Computed values

crystal & space group & method & static ε$_r$ \\
\hline
La3NOSe2 & C2/m & PBEsol & 21.1 \\